Simulation summary

Formula	Space group	Method	Result
Ba3Ag2In4	No. 12	r2SCAN	silver electric field gradient (Vzz) 14.3 ×10²¹ V/m²; quadrupole asymmetry parameter for silver 0.05
Ni2SnAs	No. 59	r2SCAN	arsenic electric field gradient (Vzz) 2.95 ×10²¹ V/m²; quadrupole asymmetry parameter for arsenic 0.81; magnitude of CQ(As) 22.2 MHz; highest nuclear quadrupole resonance frequency of arsenic 12.3 MHz
CsNaTiBr6	No. 149	r²SCAN+rVV10	bromine electric field gradient (Vzz) 20.7 ×10²¹ V/m²; quadrupole asymmetry parameter for bromine 0.06; magnitude of CQ(Br) 154 MHz; highest nuclear quadrupole resonance frequency of bromine 77.2 MHz
TbNb6Sn6	P6/mmm	r2SCAN	niobium electric field gradient (Vzz) -11.0 ×10²¹ V/m²; quadrupole asymmetry parameter for niobium 0.93; magnitude of CQ(Nb) 85.3 MHz; highest nuclear quadrupole resonance frequency of niobium 13.2 MHz
Ca2PdP	No. 11	r2SCAN	phosphorus electric field gradient (Vzz) -2.19 ×10²¹ V/m²; quadrupole asymmetry parameter for phosphorus 0.04
K5BaZrAs4	No. 9	r²SCAN+rVV10	barium electric field gradient (Vzz) -9.86 ×10²¹ V/m²; quadrupole asymmetry parameter for barium 0.10; magnitude of CQ(Ba) 56.3 MHz; highest nuclear quadrupole resonance frequency of barium 28.2 MHz; zirconium electric field gradient (Vzz) -1.86 ×10²¹ V/m²; quadrupole asymmetry parameter for zirconium 0.74
YIn2F4	No. 139	r2SCAN	yttrium electric field gradient (Vzz) 0.23 ×10²¹ V/m²; quadrupole asymmetry parameter for yttrium 0.00; indium electric field gradient (Vzz) 10.9 ×10²¹ V/m²; quadrupole asymmetry parameter for indium 0.00; magnitude of CQ(In) 204 MHz; highest nuclear quadrupole resonance frequency of indium 34.0 MHz
eriochalcite (CuCl2·2H2O)	-	r²SCAN+U+rVV10	copper electric field gradient (Vzz) -16.7 ×10²¹ V/m²; quadrupole asymmetry parameter for copper 0.29; magnitude of CQ(Cu) 88.8 MHz; highest nuclear quadrupole resonance frequency of copper 45.0 MHz; oxygen electric field gradient (Vzz) -16.8 ×10²¹ V/m²; quadrupole asymmetry parameter for oxygen 0.42